Simulation summary

diamond cubic Si, indium-indium pair (In_Si–In_Si), charge -1, spin 1/2, about D3d symmetry, nucleus: Si with 4 Si at 2.34 to 2.37 Å, 3.71 Å from the atom with the most spin, mean of 6 alike | DD-PBE0 on HSE06 geometries | Voronoi spin population of the atom 0.026 electrons